Simulation summary

hybrid DFT (HSE06) predicts that the (11-20) surface of Zr3O (P6322) (8.4 Å film) (remark: doubtful: it includes the strain energy of another functional's geometry) has a surface energy per unit area of 2.42 J/m^2.
r2SCAN+rVV10 predicts that the (1 1 0) surface of namansilite (MnNaSi₂O₆) (12.6 Å film) has a surface energy per unit area of 1.00 J/m^2.
DFT (PBEsol) gives the (10-10) surface of Sc6ZnBi2 (P-62m) (13.5 Å film) a surface energy per unit area of 1.14 J/m^2.
DFT (r2SCAN) predicts that a (11-20)-oriented AlBN₂ surface (R3m, rhombohedral) (8.5 Å film) has a surface energy per unit area of 1.37 J/m^2.
hybrid DFT (HSE06) gives a (10-10)-oriented InRh₂Ba surface (R-3m, rhombohedral) (6.7 Å film) (remark: doubtful: it includes the strain energy of another functional's geometry) a surface energy per unit area of 1.08 J/m^2.
DFT (r2SCAN) gives a (1 1 0)-oriented ZrHf₂O surface (Pnna, orthorhombic) (9.4 Å film) a surface energy per unit area of 2.20 J/m^2.
DFT (r2SCAN) predicts that the (001) surface of rock-salt AgF (Fm-3m) (7.3 Å film) (remark: doubtful: it includes the strain energy of another functional's geometry) has a surface energy per unit area of 0.34 J/m^2.
hybrid DFT (HSE06) gives a (1 0 0)-oriented RhCaSi surface (P4/nmm, tetragonal) (4.1 Å film) (remark: doubtful: it includes the strain energy of another functional's geometry) a surface energy per unit area of 1.25 J/m^2.
hybrid DFT (HSE06) predicts that a (1 0 0)-oriented NiPtCoFe surface (I-4m2, tetragonal) (7.3 Å film) (remark: doubtful: it includes the strain energy of another functional's geometry) has a surface energy per unit area of 1.89 J/m^2.
hybrid DFT (HSE06) gives the (100) surface of Hf5NbIn2 (I4/mmm) (6.5 Å film) (remark: doubtful: it includes the strain energy of another functional's geometry) a surface energy per unit area of 1.75 J/m^2.
DFT (PBEsol) predicts that the (110) surface of Fe5GaAl4 (P4/mmm) (8.1 Å film) has a surface energy per unit area of 2.11 J/m^2.
N12 gives the (100) surface of BeHg3S4 (I-42m) (8.4 Å film) (remark: doubtful: it includes the strain energy of another functional's geometry) a surface energy per unit area of 0.45 J/m^2.